DFT results

r2SCAN with a full core hole predicts that a hydroxyl's O at interstitial H (charge +1) in amorphous InGaZnO4 of low density (4.75 g/cm³) (remark: such values missed their lab check; a learned potential made the glass; some sites include a lasting rearrangement of the glass) has a shift of the onset of the O K-edge absorption (relative to the same atom without the defect, mean over the 3 sites where it's bonded to 2 In) of 1.93 eV, a shift of the onset of the O K-edge absorption (relative to the same atom without the defect, mean over the 3 sites where it's bonded to 2 In and 1 Zn) of 2.20 eV, a shift of the onset of the O K-edge absorption (relative to the same atom without the defect, mean over the 6 sites where it's bonded to 1 In and 2 Zn) of 1.97 eV, a shift of the centroid of the O K-edge absorption (relative to the same atom without the defect, mean over 16 sites) of 0.80 eV, a shift of the centroid of the O K-edge absorption (relative to the same atom without the defect, lowest of 16 sites) of 0.52 eV and a shift of the centroid of the O K-edge absorption (relative to the same atom without the defect, highest of 16 sites) of 1.36 eV.
transition-state theory on optB88-vdW//r2SCAN+rVV10 gives the reaction HfCp(NMe2)3 → Hf(C5H5)(NMe2)2* + NMe2* (HfCp(NMe2)3 = (cyclopentadienyl)tris(dimethylamido)hafnium) at a full inhibitor layer of diethyl sulfide (bound by Et2S → C2H5S* + C2H5*; 2.5 per nm²) on clean ruthenium (0001) surface (at a gas pressure of 10 Pa, in a 1.57 nm² simulation cell) (remark: not checked against measurements; from a constrained structure, not a true saddle; the inhibitors move aside, over an unknown barrier; with estimated vibrations) a log10 of the rate constant of the reaction from the adsorbed state in s⁻¹ (250 °C) of -12.4.
r²SCAN gives a tungsten-for-carbon substitution (W_C) in 3C-SiC (F-43m) (charge state +4, W relaxed off-center, resembling an interstitial–vacancy pair) an on-site force constant of W (softest direction) of 27.8 eV/Å², an on-site force constant of W (intermediate direction) of 39.8 eV/Å² and an on-site force constant of W (stiffest direction) of 39.8 eV/Å².
one-shot HSE06 on r2SCAN+rVV10 orbitals and geometries gives an isolated TiO2(100) slab of 8 cation layers cleaved from bulk anatase (I41/amd) (biaxial strain ε = +2%, bare surfaces) (remark: not checked against measurements; these methods wrongly put other TiO2 phases below rutile) an energy relative to the bulk rutile (P42/mnm) phase without strain of 146.9 meV per cation and an energy of the equally strained crystal that it was cut from relative to the bulk rutile (P42/mnm) phase without strain of -65.3 meV per cation.
HSE06//r2SCAN+rVV10 predicts that the reaction 1/2 F2(g) → F(surface) on Ge(100)-p(2×2) + 12.5 F/nm², adsorbed on the bare buckled-dimer surface (in-plane supercell area: 1.28 nm2) (remark: r2SCAN+rVV10 missed its lab check on metals; a rebuilt layer, which a real surface needn't reach) has a mean reaction energy (from zero up to this coverage) of -3.43 eV and a mean reaction energy (from 9.4 per nm² up to this coverage) of -3.20 eV.
B3LYP-D4/C-PCM predicts that the first intermediate in the aqueous cleavage of the Si-O bond of Si(NHSiH3)(OSiH3)(OH)-OSiH3 (a cluster model of silicon oxynitride) by HF2⁻ (3 further explicit waters, etchant at 1 mol/L, associative path; at this point: adduct) has a Si-O distance (bond to the leaving group) of 1.790 Å, a Si-F distance (new bond) of 1.736 Å and an angle between the new bond and the bond to the leaving group of 179 degrees.
HSE06-D3(BJ)//r2SCAN+rVV10 predicts that the etch step *OH + *OH → *O + H2O(g) (H2O forming from OH and a neighbouring OH; once the site has reacted with 2 HBr) on bare α-Al2O3(0001) (1.37 nm² cell) (remark: not checked against measurements; the initial surface may have a lower form) has an activation barrier of 1.52 eV and an overall barrier (largest rise from any state to a later one, desorption included) of 2.82 eV.
r²SCAN gives one impact of a neutral 14 eV Ar atom on (0001) facet of a graphite crystal (angle to normal: 60°, impact parameters: 1.79 Å and 1.37 Å (two top-layer C atoms), slab temperature: 0 K, time: at max. force on projectile) (remark: not checked against measurements; one trajectory, not a mean) a potential energy (relative to the slab at rest and the projectile far away) of 2.66 eV.
RPBE ΔSCF on r2SCAN+rVV10 geometries gives an O atom (in CHO; bonded to C, and to Ir of the surface) of reacted HCHO (split into CHO (on Ir) and H (on Ir)) on bare Ir(111) (coverage 0.98 per nm²) (remark: not checked against measurements; other products may be lower) a core-level O 1s binding-energy shift (relative to O bonded to C in gaseous HCHO, after adding the adsorbate-free surface's work function) of -3.09 eV.
HISS predicts that V_O near the a-SiO2/a-InGaZnO4 interface (0.3 Å into the amorphous SiO2 from interface 1, total charge +2, reaction: H in the O vacancy + H on a nearby anion → the vacancy + H2) (remark: one path at one site in one model; the H2 is bound to the site; not checked against measurements) has a forward barrier of 2.05 eV.
ωB97M-V/SMD//B3LYP-D4 gives the aqueous reaction SiF3(OSiH3) + H2O2 → SiF3(OOH) + SiH3(OH) (undissociated molecules at 1 mol/L in pure water, no explicit solvent) (remark: checked against only a few measurements) a Gibbs energy of reaction at 25 °C of 42.6 kJ/mol and an electronic energy of reaction of 44.7 kJ/mol.
binary-encounter-Bethe (BEB) theory on Hartree-Fock orbitals with an ωB97M-V threshold predicts that gaseous StBu (name: tert-butanethiyl radical) (remark: not checked against measurements) has a total electron-impact ionization cross section at 10 eV of 0.149 Å², a total electron-impact ionization cross section at 12 eV of 0.585 Å², a total electron-impact ionization cross section at 15 eV of 1.82 Å², a total electron-impact ionization cross section at 20 eV of 4.90 Å², a total electron-impact ionization cross section at 30 eV of 9.49 Å² and a total electron-impact ionization cross section at 50 eV of 13.2 Å².
HISS predicts that an O monovacancy near the interface of Al2O3-capped, As-terminated In0.5Ga0.5As(001) (1.0 Å into the amorphous Al2O3 from interface 1, the upper As-terminated (001) face of In0.5Ga0.5As against Al2O3) (remark: one site in one model; shallow levels aren't counted; includes a wider rearrangement of the stack) has a stable charge across the gap of In0.5Ga0.5As of 0.00 e.
r²SCAN gives the silicon–strontium complex (Si_Al–Sr_La) in rhombohedral LaAlO3 (R-3c) (charge 0, C1 symmetry, atom: the defect's Si, with 6 O as neighbours) a single-atom (Einstein) wavenumber (stiffest axis, with all other atoms held) of 490 cm-1, a single-atom (Einstein) wavenumber (middle axis, with all other atoms held) of 485 cm-1 and a single-atom (Einstein) wavenumber (softest axis, with all other atoms held) of 478 cm-1.
HSE06 ΔSCF on r2SCAN+rVV10 geometries gives a Zn atom (bonded to 2 C, and to N of the surface) of intact adsorbed ZnEt2 on β-Si3N4(0001) (6.0 NH2/nm², 6.0 NH/nm²) (adsorbate coverage of 0.67 per nm²) (remark: not checked against measurements) a core-level Zn 2p3/2 binding-energy shift (relative to Zn bonded to 2 C in gaseous ZnEt2) of -3.03 eV.
LC-ωPBE-D3(BJ)/SMD//B3LYP-D4 with no outer waters predicts that the aqueous conversion of [Pb(NO3)2(H2O)2] (roughly pentagonal pyramidal, singlet, ligand bound by 4 O) to [Pb(NO3)2(H2O)4] (pentagonal pyramidal, singlet, ligand bound by 2 O) (balanced by liquid water; ligand, in any protonation state: nitrate) (remark: not checked against measurements; a structure keeps a stray imaginary mode) has a standard Gibbs energy change at 25 °C of 26.1 kJ/mol.